Compound; Space group; System; Method; Energy difference ΔE with respect to the unstrained lattice [meV per atom]; Mean in-plane normal stress in the tension-positive convention [GPa]
Si3GeSn2; I-4m2; +2% biaxial strain in the (001) plane; DFT-r2SCAN; 7.283; 2.310
Si; C2/m; +4.5% biaxial strain in the (001) plane; SCC-DFTB (tight binding); 42.14; 6.761